PdIrO₄ (Cmmm, no. 65); PBEsol; near-Fermi-level density of states (DOS, window half-width ≈ 0.4 eV) 0.597 states/eV per atom; DOS spin polarization near E_F 2.89 %; largest atomic spin magnetic moment 0.249 Bohr magnetons
InB4P5 (R3m); PET-OMat-S (machine-learned potential); volume 14 Å³ per atom
CoRuLaB₂ (I4̄m2, no. 119); HSE06; near-Fermi-level density of states (DOS, window half-width ≈ 0.4 eV) 0.194 states/eV per atom
HfTi4S10 (C2/m); r2SCAN+rVV10 (remark: without LO-TO splitting); highest optical phonon frequency at Γ 375 cm⁻¹
Sn2Pt2S4Te3Se (Cm); rVV10; enthalpy of formation -0.4 eV atom⁻¹
Ga₃Ca₂Si (Cm, no. 8); PET-OMAD-S (machine-learned potential) (remark: without LO-TO splitting); highest optical phonon frequency at Γ 252 cm⁻¹
PtMgO₃ (Cmcm, no. 63); HSE06; enthalpy of formation -1.4 eV atom⁻¹
AgSr₂LiO₄ (P4/mmm, no. 123); r2SCAN; volume 14 Å³ per atom
YCaS₂ (P6₃/mmc, no. 194); mBEEF; enthalpy of formation -2.2 eV atom⁻¹
BiSbTe₂Cl₂ (Pm, no. 6); optB88-vdW (remark: without LO-TO splitting); highest optical phonon frequency at Γ 176 cm⁻¹
ScKS₂ (P3̄m1, no. 164); mBJ; calculated smallest valence-to-conduction band gap at the same k-point 3.261 eV
Mg₂RbCsSb₂ (P4mm, no. 99); PBEsol; elastic constant C13 11.94 GPa; elastic constant C33 26.60 GPa; elastic constant C44 8.24 GPa; ν_VRH 0.242; isotropic aggregate V_P 3.003 km/s; polycrystalline shear wave velocity 1.752 km/s
PoAl2S4 (I4/m); r2SCAN+D3(BJ); hole effective mass m_h* harmonically averaged over directions 0.992 m₀
ZnSr₃O₄ (I4̄2m, no. 121); HSE06; calculated energy band gap 3.6 eV
IrRuTiMg (F4̄3m, no. 216); LDA; elastic constant C44 96.46 GPa; ν_VRH 0.311; isotropic aggregate V_P 5.604 km/s; polycrystalline shear wave velocity 2.936 km/s; Debye characteristic temperature from elastic data 405.3 K
CdRhNiHg (F-43m), on the lattice of CdRhNiIn; r2SCAN; magnetization M 0.0 μB/atom
BaZnGe (P63/mmc), on the lattice of CaZnGe; PET-MAD-S 1.6 (machine-learned potential); lowest optical-branch frequency at the BZ center (negative for an imaginary mode) 65.88 cm⁻¹
SrK₂O₂ (P3̄m1, no. 164); B1WC; calculated smallest valence-to-conduction band gap at the same k-point 1.599 eV
VN₂S₆ (R3, no. 146), +2.25% biaxial strain in (0001), no Poisson relaxation; PBEsol+DMFT; maximum PM-phase persistent d-shell moment 0.145 Bohr magnetons; instantaneous d-shell moment (maximum over sites) 1.779 Bohr magnetons; ratio of the quasiparticle effective mass to the band mass 1.061
alpha-VSr₂O₄, biaxially strained by +1.6% in the (100) plane; r2SCAN; magnetization M 0.1 μB/atom
PtSnTi₂S₈ (P3m1, no. 156); HLE17; hole effective mass m_h* harmonically averaged over directions 1.933 m₀
BaNiO3 (P63mc), +0.8% uniaxial strain along [1-100]; PBEsol (remark: without LO-TO splitting); highest optical phonon frequency at Γ 640 cm⁻¹
RhRu₂ (P6̄m2, no. 187); PET-OMat-S (machine-learned potential); volume 14 Å³ per atom
CdVI₄ (C2/m, no. 12); r2SCAN; calculated energy band gap 1.3 eV
Cd3HgS4 (P-43m); PBEsol+D3(BJ); volume 24 Å³ per atom
CSi₃ (P4̄m2, no. 115); r2SCAN; calculated energy band gap 0.0 eV
cubic Na3Sb (Fm-3m), +2.25% biaxial strain in the (001) plane, other dimensions held; HSE06; calculated smallest valence-to-conduction band gap at the same k-point 0.926 eV [lab value: unstrained Na3Sb (α, P63/mmc): band gap 1.1 eV]
ZnBeS₂ (P4̄m2, no. 115), biaxially strained by -1.5% in the (001) plane; PBEsol; volume 16 Å³ per atom
HgK₂Te (Fm3̄m, no. 225); PET-OMat-S (machine-learned potential); bulk modulus B_0 14 GPa
AgTiZr₂ (P4₂/mmc, no. 131); r2SCAN; calculated energy band gap 0.0 eV
MnVF₆ (R3̄, no. 148); PET-OMat-S (machine-learned potential) (remark: not the ground state); volume 15 Å³ per atom
1T-PdSe₂ (P3̄m1, no. 164), -1% [0001] uniaxial strain; SCAN; near-Fermi-level density of states (DOS, window half-width ≈ 0.2 eV) 0.363 states/eV per atom; average Fermi velocity 5.046 10⁵ m/s